First-principles data

According to r2SCAN ΔSCF on r2SCAN+rVV10 geometries, a Zn atom (in C2H5Zn; bonded to C, and to N of the surface) of the adsorbed product of the step ZnEt2 → ZnEt* + Et* on clean AlN(10-10) (adsorbed at a surface density of 1.08 × 10¹⁴ per cm²) (remark: not checked against measurements; the product may have lower forms) has a Zn 2p3/2 BE shift referenced to Zn bonded to 2 C in the free diethylzinc molecule of -0.88 eV, an initial-state part of the Zn 2p3/2 shift (relative to Zn bonded to 2 C in gaseous ZnEt2) of 0.61 eV and a final-state (screening) part of the Zn 2p3/2 shift (relative to Zn bonded to 2 C in gaseous ZnEt2) of -1.49 eV. According to HSE06 on r2SCAN geometries, an O atom (neighbours Ga at 1.85 Å (which has 2 O), Ga at 1.90 Å (5 O), Ga at 1.95 Å (6 O); 2.85 Å from the defect) at an O vacancy holding one H (charge 0; as H on metal; the missing O was bonded to 3 Ga; nearest metals Ga at 1.9 Å, Ga at 2.2 Å, Ga at 2.3 Å, Ga at 3.0 Å and Ga at 3.5 Å) in Ga2O3 (amorphous) (remark: not checked against measurements; a learned potential made the glass; this form is never the stable one in HSE06) has a ¹⁷O a_iso of -92.0 MHz, a ¹⁷O HFC tensor principal value of least magnitude of -78.0 MHz, an intermediate-magnitude ¹⁷O A-tensor principal component of -79.0 MHz and a largest-magnitude principal value of the ¹⁷O hyperfine tensor of -120 MHz. According to r2SCAN+rVV10, the band of the Hf-O stretch of OH bonded to Hf (the lower in wavenumber of 2 such; one mode per cell) at the reacting site before the step O-H* + O-Hf(OH)3* → (O)2Hf(OH)2* + H2O (earlier: HfCl4 binds at O-H and loses Cl as HCl, then H2O replaces the grafted group's Cl with OH, releasing HCl (three times)) on amorphous SiO2 slab bearing 4.1 OH per square nanometer of surface (1.5 nm² surface cell) (remark: such values missed their lab check in r2SCAN+rVV10; one small patch, and a learned potential made the glass) has a harmonic wavenumber of 574 1/cm and a harmonic frequency ω of the deuterated analog (D for H) of 550 1/cm. According to r2SCAN, a Zn atom (bonded to 4 O; 3.74 Å from the defect) at interstitial H (charge -1; as H on metal; nearest metals Ga at 1.6 Å, Ga at 2.5 Å, Ga at 2.9 Å, Ga at 3.0 Å and Ga at 3.2 Å) in amorphous Ga-Zn oxide (Ga:Zn = 2:1) (remark: such values missed their lab check; a learned potential made the glass; usually not the lowest form at this charge) has a QCC C_Q for Zn-67 of 28.5 MHz and an electric field gradient asymmetry parameter of 0.89. At the RPBE level, cubic BP (space group F-43m, no. 216) (under uniaxial tension along [100], all other stress components relaxed) shows a Cauchy stress at 1% tensile strain of 3.08 GPa, a Cauchy stress at 2.5% tensile strain of 7.69 GPa, a Cauchy stress at 5% tensile strain of 15.2 GPa, a Cauchy stress at 7.5% tensile strain of 22.6 GPa, a Cauchy stress at 10% tensile strain of 29.5 GPa and a Cauchy stress at 12.5% tensile strain of 36.0 GPa. At the B3LYP-D4/C-PCM level, the second transition state in the aqueous cleavage of the Si-O bond of SiF3-OZr(OH)3 (a cluster model of a silicate of Zr) by HF2⁻ (3 further explicit waters, etchant at 1 mol/L, associative path; at this point: H transfer) shows a r(Si–O_leaving) of 1.647 Å and an unsigned wavenumber of the imaginary mode of 105 1/cm. At the PBEsol on HSE06 geometries level, a defect pair of Cl at the O position and Mg at the Al position in alpha-Al2O3 (space group R-3c, no. 167) (charge +1, spin 1/2, about C1 symmetry, nucleus: Al with 5 O at 1.77 to 2.02 Å and 1 Cl at 2.26 Å, 2.02 Å from the atom with the most spin) (remark: this charge is never the stable one; the sign means little, as η is near 1) shows an e²qQ/h of ²⁷Al of -5.35 MHz. According to DD-r2SCAN, the B–vacancy pair in cubic diamond (C) (net magnetization 1 μB (q = -2), 0 μB (q = -3)) (remark: the pair isn't bound at some charges; an unsure charge correction; such values missed their lab check) has a vertical emission energy for recombination of a conduction band electron with the defect in charge state -2 of 0.11 eV, a vertical photoionization energy for electron emission from charge state -3 of 0.49 eV, a photon energy of vertical emission on hole capture at charge -3, if radiative of 5.09 eV and a vertical optical transition energy for hole ionization at q = -2 of 5.48 eV. At the r2SCAN+rVV10 level, the reaction Si(OEt)4 → Si(OEt)3* + OEt* (dissociative adsorption) on clean TiN(100) (1.16 nm² supercell) (remark: not checked against measurements) shows an adsorption energy of the reactant before it reacts (negative values mean binding) of -2.72 eV and a reaction energy relative to the separated reactants of -2.03 eV. According to PBEsol, the band of the antisymmetric Si-H stretch of SiH3 bonded to Si (2 modes per cell) at the reacting site after the step SiH3CH3(g) → SiH3* + CH3* (at the two atoms of one dimer (bare Si and bare Si)) on otherwise H-terminated Si(001)-2×1 (2.4 nm² surface cell) (remark: not checked against measurements; the product may have lower forms) has an infrared intensity per cell for polarization perpendicular to the surface of 1.9 km/mol. According to r2SCAN+rVV10, a W vacancy near the interface of amorphous HfO2 on monolayer WSe2 (in monolayer WSe2, 3.2 Å from interface 1, coordinated by 6 Se) (remark: one site in one model; the carrier is trapped on other atoms nearby; the defect moves or rebonds away from this site; the same calculation in HSE06 missed its lab check) has an energy separation from the monolayer WSe2 VBM up to the (+2/+1) transition level of 0.17 eV and an energy separation from the monolayer WSe2 VBM up to the (+1/-1) transition level of 0.34 eV. At the HSE06 level, F at an interstitial site in zinc-blende ZnS (space group F-43m, no. 216) (remark: a lower state may be missing; the host's gap may be too narrow; this method missed its lab check) shows a (+/-) charge transition level above the VBM of 0.61 eV and a (+/-) charge transition level below the CBM of 2.77 eV. According to PBEsol on r2SCAN geometries, vacancy-mediated Au diffusion in hexagonal NbB2 (space group P6/mmm, no. 191) (Nb-site substitutional–vacancy pair, vacancy also on the Nb site) (remark: the same calculation in r2SCAN missed its lab check) has an extrinsic diffusion activation energy (fixed vacancy concentration) of 5.12 eV. According to DD-PBE0 on HSE06 geometries, a defect pair of Mg at the Si position and a Si-on-N antisite defect in β-Si3N4 (charge -2, spin 1/2, on the N site with 3 Si at a mean 1.74 Å, about Cs symmetry, nucleus: Si with 4 N at 1.69 to 1.74 Å, 4.14 Å from the atom with the most spin, mean of 2 alike) (remark: the isotropic part lacks core polarization) has an isotropic part of the ²⁹Si hyperfine tensor of -22.6 MHz and a ²⁹Si dipolar hyperfine coupling T (A∥ = a_iso + 2T) of -1.78 MHz. According to RPBE on r2SCAN geometries, Zn at an interstitial site in orthorhombic TiSi (space group Pnma, no. 62) (remark: not checked against measurements) has an E_sol(Zn) vs. bulk Zn of 3.71 eV. According to r2SCAN, an O atom (bonded to 2 Ga and 2 Zn; to 2 Ga and 1 Zn without the defect; 2.62 Å from the defect) at an O vacancy holding two H (charge 0; as two H on metals; the missing O was bonded to 3 Ga; nearest metals Ga at 1.7 Å, Ga at 1.9 Å, Ga at 2.1 Å, Zn at 2.9 Å and Ga at 3.0 Å) in amorphous Ga-Zn oxide (Ga:Zn = 5:1) (remark: such values missed their lab check; a learned potential made the glass) has a nuclear quadrupole coupling constant C_Q of ¹⁷O of 2.27 MHz and an electric field gradient asymmetry parameter of 0.51.